Simulation summary

At the RPBE//rev-vdW-DF2 level, Mo((CH3)3CN)2(N(CH3)2)2 adsorbed on Mo(321) precovered with 5.4 Al per nm² (1.67 nm² cell) (remark: the same calculation in rev-vdW-DF2 missed its lab check on clean surfaces) shows an adsorption energy (negative if bound) of 0.96 eV.
According to r2SCAN+rVV10, the reaction GeH3* → GeH* + H2(g) (elimination from an adsorbed fragment; the group's H leaves with one of its own H atoms) at the two atoms of one dimer (Ge-GeH3 and Ge-H) on otherwise hydrogen-covered germanium (001)-(2×1) surface (2.56 nm² slab cell) (remark: the surface rearranged as it relaxed) has a zero-point correction to the activation barrier of -0.12 eV and a zero-point correction to the reaction energy (to the separated products) of -0.16 eV.
According to r2SCAN, the Σ11 (113) symmetric tilt grain boundary about the [11̄0] axis in fluorite CoSi₂, with Mn substituting for Si (with 1.07 solute atoms per square nanometre) has a shortest Mn-Co distance of 2.48 Å, a shortest Mn-Si distance of 2.51 Å, an expansion normal to the boundary, relative to the clean one of 0.02 Å and a magnetic moment of the Mn solute of 3.64 μB.
According to r2SCAN, an O atom (bonded to 4 In; to 3 In without the defect; 3.42 Å from the defect) at an O vacancy holding one H (charge -1; as H on metal; the missing O was bonded to 2 In and 1 Ga; nearest metals Ga at 2.0 Å, In at 2.7 Å, In at 3.0 Å, In at 3.1 Å and In at 3.4 Å) in amorphous In-Ga-Zn oxide (In:Ga:Zn = 10:1:1) (remark: such values missed their lab check; a learned potential made the glass; it may ionize in a larger cell; metals trap two of the electrons, and in HSE06 such forms are almost never as stable as charge +1; includes a lasting rearrangement of the glass) has a quadrupole coupling C_Q of ¹⁷O of 2.53 MHz and a field-gradient asymmetry η of 0.52.
At the HSE06 on r2SCAN geometries level, an O atom (bonded to 1 In and 2 Ga; 2.54 Å from the defect) at an O vacancy holding one H (charge -1; as H on metal; the missing O was bonded to 1 In and 2 Ga; nearest metals In at 1.5 Å, Ga at 1.7 Å, Ga at 2.7 Å, Ga at 3.5 Å and In at 3.7 Å) in amorphous In-Ga oxide (In:Ga = 1:1) (remark: such values missed their lab check; a learned potential made the glass; metals trap two of the electrons, and in HSE06 such forms are almost never as stable as charge +1) shows a quadrupole coupling C_Q of ¹⁷O of 5.70 MHz.
At the rev-vdW-DF2 level, the splitting of surface-bound CH₃OH into surface-bound CH₃O and one hydrogen adatom on the nickel/silicon-terminated (010) face of NiSi (b the shortest axis, c the longest) (remark: not checked against measurements) shows a reaction energy (each species adsorbed separately) of -0.94 eV.
At the r2SCAN+rVV10 level, the ligand transfer O* + SO2Cl2 → O-SO2Cl* + Cl*, which hands Cl to a top Mg atom (originally bonded to 5 O) on MgO (100) surface, no adsorbates (lateral cell area of 1.41 nm²) (remark: the ligand ends on another atom) shows a zero-point correction to the reaction energy (from the separated reactants to the product) of 0.04 eV.
At the HSE06 level, an O atom (bonded to 2 Si at 1.62 to 1.65 Å with an angle of 133°; 1.6 Å from the defect's centre; 3.0 Å into the amorphous SiO2 from the interface) at a Si dangling bond (backed by three O) (charge 0; spin moment 1 μB; 3.6 Å into the amorphous SiO2 from the interface) in a stack of structural model 3 of SiO₂ on (001)-oriented Si (remark: one small model of the interface) shows an intrinsic-atomic-orbital (IAO) charge of O (ground state) of -0.91 e.
At the LDA level, NaCl-type GaN with Hf on 6.25% of cation sites, compensated by 2.08% cation-site vacancies (zero external stress, random alloy modelled by one Ga₄₄Hf₃N₄₈ SQS) (remark: the same calculation in r2SCAN+rVV10 missed its lab check) shows an energy relative to the wurtzite phase of 700.6 meV per formula unit.
At the r2SCAN-D4//ωB97X-D3(BJ) level, gaseous RuI(CO) (name: carbonyliodoruthenium) (remark: not checked against measurements; probably a little low, as the bonds to iodine come out too short) shows an anion vertical detachment energy of 2.85 eV.
At the PBE0-D3(BJ)//ωB97X-D3(BJ) level, the gas-phase dissociative ionization e⁻ + GeMe3(OSiH3) → GeMe2(OSiH3)⁺ + CH3 + 2 e⁻ (remark: not checked against measurements) shows a thermochemical threshold energy at 0 K of 9.82 eV.
At the BEEF-vdW on rev-vdW-DF2 geometries level, an ordered monolayer of the thiol C12H26S (R-SH → RS* + H*, R = dodecyl, H* on a surface anion) on bare monoclinic WO3(001) (remark: not checked against measurements; a small difference, which magnifies errors; at one density or more, protons moved, so the layer isn't quite the equation's product) shows a reaction energy per added molecule (on going from 1.84 to 3.69 per nm², negative if favourable) of -1.4 eV.